compound & symmetry & theory & ΔHf [eV per atom] \\
\hline
RhAcAsN & P4/nmm & r²SCAN & -1.02 \\